Task: estimate the hybrid DFT (HSE06) result for trigonal NiPtO4 [P-3m1] (-1% uniaxial strain along [0001]).
Answer: computed minimum direct band gap 1.581 eV and directionally averaged hole effective mass (harmonic mean) 2.112 m_0

Q: What does GW (G₀W₀@r²SCAN) give for trigonal TeAsCl [P3m1]?
A: The computed minimum direct band gap is 1.946 eV.

Task: estimate the hybrid DFT (HSE06) result for SiGe3N4O2 [P1].
Answer: computed minimum direct band gap 5.040 eV

Task: estimate the evGW0@r²SCAN result for SnSb2Te4 [R-3m].
Answer: computed minimum direct band gap 0.400 eV

Task: estimate the hybrid DFT (HSE06) result for Ga3AlP2As2 [Fmm2] (+1% biaxial strain in the (100) plane).
Answer: computed minimum direct band gap 2.054 eV, strain energy 2.132 meV/atom and mean in-plane stress (negative in compression) 1.752 GPa

Q: What does DD-RSH-CAM+SOC give for trigonal SnPt2S3Se3 [P3m1]?
A: The computed minimum direct band gap is 1.531 eV.

Q: What does HISS give for GeTi2C2Sn [I-4m2] (remark: doubtful)?
A: The computed minimum direct band gap is 0.626 eV.

Task: estimate the WC result for tetragonal Cu2CaGeSe4 [I-42m].
Answer: computed minimum direct band gap 0.593 eV